Simulation summary

1. CuCNSe (P63mc): MACE-MPA-0 (machine-learned potential) heat of formation 0.2 eV atom⁻¹
2. tetragonal CMgZn (P4/nmm, no. 129), superlattice with 3/3 periodicity: DFT (r2SCAN) heat of formation 0.4 eV atom⁻¹
3. CdI2-type SiS2 (P-3m1): TM (remark: doubtful: it includes the strain energy of another functional's geometry) heat of formation -0.7 eV atom⁻¹; vs measured: SiS2 (Ibam): formation enthalpy -250.6 kJ/mol (298 K)
4. orthorhombic ClIO4PbSb2Sn (Amm2, no. 38), superlattice with 1/1 periodicity: hybrid DFT (HSE06) heat of formation -1.1 eV atom⁻¹
5. tetragonal AuGaNiPt (P4/nmm, no. 129), superlattice with 1/1 periodicity: DFT (r2SCAN) (remark: doubtful: it includes the strain energy of another functional's geometry) heat of formation -0.2 eV atom⁻¹